Simulation summary

initially bare monoclinic HfO2(-111), then modified (O replaced by S: 0.8 per nm²), recoil ejection of S from the surface, kick along the outward normal to the S atom, which has 3 S-Hf bonds to the surface and is outermost, 1.31 nm² cell at 0 K by HSE06 on r2SCAN geometries (remark: not checked against measurements) → unrelaxed removal energy of neutral S (all atoms fixed) 7.71 eV
AlN, Sc–Zr complex (Sc_{Al}–Zr_{Al}), charge 0, spin 1/2, about C1 symmetry, nucleus: Al with 4 N at 1.88 to 1.89 Å, 5.31 Å from the atom with the most spin by r2SCAN on HSE06 geometries (remark: the isotropic part lacks core polarization) → a_iso(²⁷Al) 16.4 MHz, axial part b of the aluminum-27 hyperfine interaction (A∥ = A_iso + 2b) 0.79 MHz
hydroxylated (101) face of α-cristobalite SiO2 with 4.9 OH nm⁻² present as single silanols, band of the bend of OH bonded to Hf (one mode per cell) at the reacting site after the step Hf-O-H* + SiH(NMe2)3 → Hf-O-SiH(NMe2)2* + HNMe2 (earlier: HfCl4 binds at O-H and loses Cl as HCl, then H2O replaces the grafted group's Cl with OH, releasing HCl (three times)), simulation cell of 1.6 nm² by rev-vdW-DF2 (remark: such values missed their lab check in r2SCAN+rVV10; the product may have lower forms; less sure, as it couples to atoms that were held) → ν̃_harm 633 cm^-1
bare α-Al2O3(0001), band of the Si-O stretch of O bonded to three Al and Si (mixed with the symmetric Al-O stretch of O bonded to three Al and Si; one mode per cell) at the reacting site after the step SiMe3(NMe2) → SiMe3* + NMe2*, 1.4 nm² cell by r2SCAN+rVV10 (remark: other bonds also changed, which the equation doesn't show; the product may have lower forms; less sure, as it couples to atoms that were held) → relative contribution of the named vibration to the band 44 %
reaction H2* + Cl* → HCl* + H* on Al-terminated Al3Ta(110) precovered with 8.6 Cl per nm², A = 1.4 nm² by r2SCAN+rVV10//rev-vdW-DF2 (remark: the same calculation in rev-vdW-DF2 missed its lab check on clean surfaces' barriers; the layer has a lower arrangement that the search missed; the surface itself rearranges; may include a further rebuilding of the surface) → transition-state energy relative to that on the clean surface, both referenced to the gas phase 0.89 eV
bare, unpassivated (10-10) GaN, W atom (in F5W; bonded to 5 F, and to N of the surface) of the adsorbed product of the step WF6 → WF5* + F*, surface coverage 1.01 nm⁻² by r2SCAN on r2SCAN+rVV10 geometries (remark: the product may have lower forms) → ground-state Bader charge of W 3.21 e
vanadium solute at the Σ3[1-10](111) symmetrical tilt grain boundary in body-centered cubic molybdenum, Γ = 1/0.69 atoms/nm² by RPBE (remark: the same calculation in r2SCAN missed its lab check) → solute segregation energy to the lowest-energy site from a substitutional site in bulk Mo (negative if bound) 0.04 eV
beta-Ga2O3 (C2/m), vacancy of Ga, charge +1, spin 1, on the Ga site with 4 O at a mean 1.84 Å, about C1 symmetry, nucleus: Ga with 6 O at 1.91 to 2.17 Å, 8.55 Å from the atom with the most spin by PBEsol on HSE06 geometries (remark: a lower, rearranged state exists; the state is in doubt; the isotropic part lacks core polarization) → Fermi contact term for ⁶⁹Ga -10.3 MHz, ⁶⁹Ga anisotropic hyperfine parameter b (A∥ = a + 2b) 0.77 MHz
m-ZrO2, Sc–vacancy complex (Sc_{Zr}–V_{O}), charge 0, spin 1/2, on the O site with 3 Zr at a mean 2.09 Å, about C1 symmetry, nucleus: Sc with 6 O at 2.06 to 2.22 Å, part of the defect, 4.16 Å from the atom with the most spin by DD-PBE0 on HSE06 geometries (remark: not checked against measurements) → scandium-45 quadrupole coupling constant (QCC) -29.0 MHz
P21/c monoclinic phase of Hf0.5Zr0.5O2 with Mg dopants on 3.12% of cation sites and Ta co-dopants on 6.25%, no applied stress, one SQS realization with cell contents Zr15Hf14Ta2MgO64 by HSE06 hybrid DFT (remark: not checked against measurements) → shortest cell edge in the pseudocubic setting 5.123 Å, intermediate pseudocubic lattice constant 5.171 Å, long-axis lattice parameter of the pseudocubic cell 5.305 Å
InAlP2 (space group P-4m2) in which Si replaces 6.25% of the Al atoms (6.8×10²⁰ cm⁻³), ordered alloy, neutral dopants in a periodic supercell, undoped r2SCAN lattice parameters by r2SCAN meta-GGA (remark: not checked against measurements) → spin-orbit-induced change in the band-filling energy EF − Ec of the undoped host at equivalent rigid-band electron doping 0.024 eV
N on Si's site with added H near the interface of Si3N4 on Si(001), 9.0 Å into the Si from interface 2 by TASK (remark: one site in one model; one charge is only metastable; the passivant doesn't stay bonded at the defect; the same calculation in HSE06 missed its lab check) → thermodynamic charge-state transition energy (+1/0) from the top of the silicon valence band -0.80 eV
Sc/W co-doped tetragonal Hf0.5Zr0.5O2 (P42/nmc) with 12.5% Sc and 6.25% W on the cation sites, no applied stress, one SQS realization with cell contents Hf13Zr13Sc4W2O64 by DFT-LDA (remark: not checked against measurements; the tetragonal cell is distorted, and is tetragonal only on average) → ⟨ε∞⟩ 5.47
bare Si(100) in the p(2×2) buckled-dimer reconstruction, Cl atom (in Cl3Mo; bonded to Mo) of reacted MoCl5 (split into Cl3Mo (on Si) and 2 × Cl (on Si)), surface coverage 0.85 nm⁻² by PBEsol ΔSCF on r2SCAN+rVV10 geometries (remark: its lab check passed, but had no case like this; other products may be lower) → EB(Cl 2p3/2) (adsorbate-free surface E_vac = 0, calibrated to one experimental line) 203.00 eV
gaseous Mo(CH3O)3F3 by ωB97X-V → molecular dipole moment 3.32 D
InP (F-43m), ordered alloy with C on 1 of 8 P sites, neutral In8P7C cell of symmetry F-43m, in shear on (111) along [11-2], other stresses relaxed by r2SCAN meta-GGA → Cauchy shear stress at 21% shear strain 3.51 GPa, Cauchy shear stress at 24.5% shear strain 3.83 GPa, Cauchy shear stress at 28% shear strain 4.08 GPa, Cauchy shear stress at 31.5% shear strain 4.28 GPa, Cauchy shear stress at 35% shear strain 4.40 GPa, Cauchy shear stress at 36.8% shear strain 4.43 GPa
ZrSiO4 (I4_1/amd, no. 141), F–N complex (F_{O}–N_{O}), charge +1, spin 1/2, about Cs symmetry, nucleus: Zr with 6 O at 2.05 to 2.25 Å, 1 N at 2.30 Å and 1 F at 2.34 Å, 2.3 Å from the atom with the most spin by DD-PBE0 on HSE06 geometries (remark: the isotropic part lacks core polarization) → b(⁹¹Zr) (axial hf coupling, A∥ = a + 2b) 0.58 MHz
Pb-doped InGaZnO4 (R3m, 25% of Ga sites substituted, 3.1×10²¹ cm⁻³), crystal with separate Ga and Zn layers, neutral dopants in a periodic supercell, undoped r2SCAN lattice parameters, without SOC by HSE06 on r2SCAN geometries (remark: not checked against measurements; its carriers are neither clearly free nor bound) → calculated VBM-referenced mean energy of the in-gap impurity band (IB) for majority spin 2.39 eV, calculated onset of the in-gap majority-spin impurity band (VBM set to zero) 1.32 eV, calculated in-gap impurity band (IB) upper edge for majority spin (VBM = 0) 2.71 eV, fractional occupation of the majority-spin impurity band in the band gap 96 %, Pb character of the majority-spin in-gap impurity band 37 %, combined contribution of the sites adjacent to the Pb dopant to the spin-majority defect band in the gap 48 %
Si0.5Ge0.5(100) surface with OH on the Si atom and H on the Ge atom of every dimer, on alternating sides of the dimer row, etch step (*GeH)(*Si)2Si(OH) + HF(g) + HF(g) → (*Si)2SiF(OH) + *GeH2 + HF(g) (HF breaking the Si-Ge dimer bond, with a second HF as the proton's relay), attack on the 2.47 Å bond of Si, initial distances to O, Si, Si and Ge of 1.66, 2.35, 2.36 and 2.47 Å respectively, 1.22 nm² slab cell by rev-vdW-DF2//r2SCAN+rVV10 (remark: not checked against measurements; one random arrangement of the alloy) → co-adsorption energy of the two reactant molecules (negative if bound) -1.38 eV, ΔE_rxn with reactants and products at infinite separation -1.33 eV, ΔEr for the most favorable site identified (isolated reactants → isolated products) -1.39 eV, ΔE (separated reactants → adsorbed products) -1.74 eV, desorption energy E_des of the volatile product 0.41 eV
near-surface O diffusion into the Al-terminated NiAl(100) slab, O coverage 1.5 × 10¹⁴ cm⁻², on-surface → subsurface (to 2.15 Å depth), lowest-energy site for each by r2SCAN+rVV10 on rescaled rev-vdW-DF2 geometries (remark: not checked against measurements; run without spin, though it may be magnetic) → overall energy barrier without zero-point correction 3.55 eV
GaSb, S incorporated on the Sb sublattice, q = +1, n_def = 1 × 10²⁰ cm⁻³, no scattering by free carriers by PBEsol (partly with r2SCAN force constants) + T-matrix and Boltzmann transport (remark: the same calculation in r2SCAN missed its lab check on dopants that give free carriers; the defect's scattering is probably a little low; the host's gap nearly or wholly closes in this functional) → avg. phonon-defect relaxation rate 1/τ_def (f = 0.5 THz) 0.044 ns⁻¹, avg. phonon-defect relaxation rate 1/τ_def (f = 1 THz) 0.88 ns⁻¹, avg. phonon-defect relaxation rate 1/τ_def (f = 1.5 THz) 19 ns⁻¹, avg. phonon-defect relaxation rate 1/τ_def (f = 2 THz) 46 ns⁻¹, avg. phonon-defect relaxation rate 1/τ_def (f = 3 THz) 17 ns⁻¹
NH3* + Cl* -> NH2* + HCl* on Al/Ru-terminated RuAl (110) by rev-vdW-DF2 (remark: not checked against measurements) → ΔE_rxn (species adsorbed separately) 1.44 eV
V2AlC (P6_3/mmc, no. 194), Ag_{i} diffusion by optB86b-vdW on r2SCAN geometries (remark: not checked against measurements) → migration energy in the (001) plane 0.26 eV, upper bound on the migration barrier for three-dimensional diffusion 7.68 eV, highest saddle-point energy along the Ag diffusion path relative to bulk Ag 3.96 eV
exchange reaction BHCl2(g) + AlH3(g) → BH2Cl(g) + AlH2Cl(g) by ωB97X-D3(BJ) → length of the newly formed Al–Cl bond in the second product 2.10 Å, second-product Mayer bond order for the newly created Al–Cl bond 1.18, charge on the aluminum centre in the second product by Hirshfeld partitioning 0.52 e
hydroxylated wurtzite ZnO(0001), with 5.6 bridging OH per nm², Si atom (bonded to 2 H and 2 Cl, and to O of the surface) of intact adsorbed SiH2Cl2, coverage 0.92 per nm² by r2SCAN ΔSCF on r2SCAN+rVV10 geometries (remark: its lab check passed, but had no case like this; the slab has an unscreened polarization field; the slab's own field lowers the top's lines by roughly 0.2 eV against the substrate's; at best metastable, as a reacted form is lower; a bond of the surface opens) → EB(Si 2p3/2) (adsorbate-free surface E_vac = 0, calibrated to one experimental line) 105.31 eV
amorphous oxide of Ga and Zn in the atomic ratio 1:5, O atom (neighbours Zn at 1.90 Å (which has 4 O), Zn at 1.94 Å (3 O), Zn at 2.01 Å (4 O), Zn at 2.06 Å (3 O); 2.82 Å from the defect) at an O vacancy (charge 0; the missing O was bonded to 4 Zn; nearest metals Zn at 1.5 Å, Zn at 1.7 Å, Zn at 2.0 Å, Zn at 2.1 Å and Zn at 2.8 Å), broadened by 1 eV, energy scale aligned to the experimental peak of ZnO by LAK with a full core hole on r2SCAN geometries (remark: not checked against measurements; a learned potential made the glass) → X-ray absorption cross-section σ at O K-edge peak 1 of 3 0.97 Mb, O K-edge absorption cross section at the 2nd of 3 peaks 0.39 Mb, absolute height of the 3rd of 3 oxygen K-edge absorption peaks 0.41 Mb
aqueous speciation reaction [TeO(OH)2(H2O)] + H4SiO4 = [Te(H3SiO4)(OH)3] + H2O, ligand, in any protonation state: silicate by LC-ωPBE-D3(BJ)/SMD//B3LYP-D4 with no outer waters (remark: not checked against measurements, and ωB97M-V/SMD's mean absolute error on binding constants is 9.3 log units) → logarithm of the equilibrium constant (log_10 K) at 25 °C 1.0
F⁻ attack on a Si(GeH3)(OH)F-GeH3 cluster representing SiGe with Si–Ge bond rupture in aqueous medium, 3 extra explicit H2O, [etchant] = 1 M, associative pathway by PBE0-D3(BJ)/SMD//B3LYP-D4 (remark: this method missed its lab check) → free energy of the pre-reaction complex with respect to the isolated reactants at 25 °C 14.4 kJ/mol, free-energy difference at 25 °C (first intermediate, an adduct, minus separated reactants) 8.3 kJ/mol, Gibbs energy of the Si–Ge cleavage transition state (TS2) at 25 °C measured from the reactants at infinite separation 32.9 kJ/mol, relative Gibbs energy ΔG of INT2 (bond cleaved, incoming group bound to the central atom, 25 °C, separated reactants as zero) 16.5 kJ/mol, ΔG(TS3, H transfer) vs. separated reactants at 25 °C 17.8 kJ/mol, Gibbs free energy change from the separated reactants to the product complex at 25 °C -71.8 kJ/mol
substitutional Mg at the Ni site 5.0 Å below the Ni/Si-terminated NiSi(010) surface, unit cell with b < a < c by rev-vdW-DF2 (remark: this method missed its lab check on pure metals) → incorporation energy of Mg in place of Ni with respect to crystalline Mg and ferromagnetic crystalline Ni 2.48 eV
β-Si3N4, Ir in an interstitial position, charge -3, atom: Si with 4 N at 1.80 to 1.83 Å and 1 Ir at 2.33 Å, 2.3 Å from the defect by r2SCAN meta-GGA → ground-state Bader charge of Si 2.93 e, Bader charge difference Δq of Si (defective minus pristine crystal) -0.15 e
Si on Hf's site near the interface of monoclinic HfO2(001) on amorphous SiO2, 5.8 Å into monoclinic HfO2 from interface 1, site bonded to 7 O by HSE06 hybrid DFT (remark: one site in one model; its depth differs with its charge) → net spin moment of the cell at charge +1 1 μB, length of the shortest bond formed by the Si atom, with O, charge state +1 1.618 Å, q_IAO(Si), charge state +1 1.72 e, largest local magnetic moment by Hirshfeld analysis, on O, charge state +1 0.70 μB
amorphous In-Ga-Zn-O (In:Ga:Zn = 1:4:1), Ga atom (with a share of the trapped electrons; neighbours O at 1.97, 2.01 and 2.04 Å; nearest metal Zn at 2.90 Å; 1.65 Å from the defect) at an O vacancy with one H 3.1 Å away (charge -1; as H on metal; the missing O was bonded to 3 Ga; the metals nearest to the vacant site are Ga at 1.6 Å, Ga at 2.3 Å, Ga at 2.6 Å, Ga at 3.0 Å and Zn at 3.2 Å) by LAK ΔSCF on r2SCAN geometries (remark: not checked against measurements; a learned potential made the glass; it may ionize in a larger cell; metals trap two of the electrons, and in HSE06 such forms are almost never as stable as charge +1; includes a lasting rearrangement of the glass; without the cell's charged background, about 0.2 eV higher per unit of positive charge) → Ga 2p core-level shift (CLS) from the mean Ga binding energy in the pristine film -1.30 eV